Calculated properties

tetragonal KAgO in P4/nmm; SevenNet-l3i5 (machine-learned potential); formation energy per atom: -0.50 eV/atom
LiZrIrSn in F-43m; MS2; V/N: 16.6 Å³/atom
tetragonal ordered Ta0.5Nb0.5Al3 in P4/mmm; r²SCAN; near-Fermi-level density of states (DOS, window half-width ≈ 0.2 eV): 0.716 states/eV per atom
PdNi2Ga in P4/mmm, +1.6% biaxial strain in the (110) plane; revTPSS; near-Fermi-level density of states (DOS, window half-width ≈ 0.2 eV): 0.768 states/eV per atom; Fermi velocity averaged over the Fermi surface: 2.728 10⁵ m/s; spin polarization near EF: -60.05 %; maximum site-projected spin moment: 0.401 Bohr magnetons
tetragonal BaNiSn3 in I4mm, (001) biaxial strain, ε = +2%; HSE; computed bandgap: 0.00 eV
cubic Sc3SiC in Pm-3m; r²SCAN; lowest optical phonon frequency at Γ (imaginary shown as negative): 178.4 cm⁻¹
trigonal BaMgO2 in P3_121; rigid-ion Morse (force field); V/N: 17.4 Å³/atom
monoclinic CaFeOTe in P2_1/m; r2SCAN+rVV10; computed bandgap: 1.39 eV
trigonal WIr2Si2 in P-3m1; GGA-PBEsol; ρλ figure of merit for basal-plane transport: 8.845 10⁻¹⁶ Ω m²; ρ0 × λ (∥ c): 9.303 10⁻¹⁶ Ω m²; Poisson's ratio (Voigt–Reuss–Hill average): 0.375; longitudinal acoustic velocity (polycrystalline average): 4.833 km/s; polycrystalline shear wave velocity: 2.161 km/s; Debye temperature ΘD from the average sound velocity: 296.5 K
monoclinic PbCO2Cl in C2/m, biaxially strained by +2% in the (010) plane, cell otherwise fixed; MACE-MPA-0 (machine-learned potential); strain energy per atom: 1.584 meV atom⁻¹; direction-averaged in-plane stress σip (positive for tension): 0.629 GPa
InGaAl2N4 in Cm; GGA-PBEsol; computed lowest direct bandgap: 1.691 eV
tetragonal CdIn2O4 in P-42m; HSE; computed lowest direct bandgap: 2.169 eV
CaRuNiGa2 in I-4m2; SevenNet-l3i5 (machine-learned potential); G_VRH: 21.90 GPa; VRH Young's modulus: 60.52 GPa; elastic modulus C11: 112.5 GPa; elastic modulus C12: 62.50 GPa; elastic modulus C13: 76.05 GPa; elastic modulus C33: 115.2 GPa
rhombohedral Au2In3Sn in R3m; PBEsol+SOC; near-Fermi-level density of states (DOS, window half-width ≈ 0.2 eV): 0.349 states/eV per atom
tetragonal Sr2HfS4 in I4/mmm; PET-OMat-S (machine-learned potential); lowest optical phonon frequency at Γ (imaginary shown as negative): -57.94 cm⁻¹
triclinic Ba4SnGeSeS7 in P1; HSE; G_VRH: 13.07 GPa; VRH Young's modulus: 33.21 GPa; maximum zone-centre phonon frequency ω_max of the modelled cell: 392.9 cm⁻¹; enthalpy of mixing ΔH_mix from the P1 end members Ba4Sn2SeS7 and Ba4Ge2SeS7: 7.279 meV atom⁻¹; Poisson's ratio (Voigt–Reuss–Hill average): 0.270; longitudinal acoustic velocity (polycrystalline average): 3.165 km/s
trigonal ScAl2Si2 in P-3m1; GGA-PBEsol; near-Fermi-level density of states (DOS, window half-width ≈ 0.2 eV): 0.363 states/eV per atom
orthorhombic Ca3CdO4 in Pmmm; HSE; computed bandgap: 3.68 eV
rhombohedral Cd3SnSeTe3 in R3m, at the lattice parameters of Cd3ZnSeTe3; PET-OMAD-S (machine-learned potential); lowest optical phonon frequency at Γ (imaginary shown as negative): -29.26 cm⁻¹
orthorhombic MgZr3Ir2NiAl2 in Amm2; GGA-PBEsol (remark: without LO-TO splitting); maximum zone-center phonon frequency (no LO-TO splitting): 319 cm⁻¹
CaPd3B in P4mm, +1.5% shear strain between [001] and [110]; r²SCAN; lowest optical phonon frequency at Γ (imaginary shown as negative): 110.0 cm⁻¹
trigonal Pt7Ni2 in P-31m, biaxially strained by +2.4% in the (11-20) plane, cell otherwise fixed; GGA-PBEsol (remark: without LO-TO splitting); maximum zone-center phonon frequency (no LO-TO splitting): 184 cm⁻¹
orthorhombic CuZnCl3 in Cmc2_1; r2SCAN+D3(BJ); lowest optical phonon frequency at Γ (imaginary shown as negative): -56.95 cm⁻¹; mean clamped-ion dielectric constant: 3.542; orientationally averaged refractive index in the long-wavelength limit: 1.882
tetragonal YB2 in I4/mmm; HSE; formation energy per atom: 0.41 eV/atom
orthorhombic HgMg3STe3 in Amm2; MACE-MPA-0 (machine-learned potential); formation energy per atom: -0.76 eV/atom
hexagonal NbAu2 in P6/mmm, 12 GPa; MS0; near-Fermi-level density of states (DOS, window half-width ≈ 0.2 eV): 0.267 states/eV per atom; Fermi velocity averaged over the Fermi surface: 7.463 10⁵ m/s
monoclinic Ge2PN3 in P2_1; PET-OMAD-S (machine-learned potential) (remark: doubtful: it relaxed to a cell whose proportions differ from the given one's by over 8%); bulk modulus K: 84 GPa
monoclinic ordered In0.25Ga0.75P in Pm; HSE (remark: without LO-TO splitting); maximum zone-center phonon frequency (no LO-TO splitting): 387 cm⁻¹
tetragonal LiAgAl2Te4 in I-4; HSEsol; average electron effective mass: 0.25 m_e
monoclinic Cu2GeSe3 in Cc; GGA-PBEsol; lowest optical phonon frequency at Γ (imaginary shown as negative): 48.57 cm⁻¹
Zn7S6Se in R3m; Stillinger-Weber (force field); elastic modulus C44: 23.92 GPa; Poisson's ratio (Voigt–Reuss–Hill average): 0.359; longitudinal acoustic velocity (polycrystalline average): 5.202 km/s; polycrystalline shear wave velocity: 2.443 km/s; Debye temperature ΘD from the average sound velocity: 300.4 K
MgZn2AsClI2 in Pm; r²SCAN; average bond length from Zn to its 4 closest atoms: 2.597 Å; average bond length from Mg to its 4 closest atoms: 2.573 Å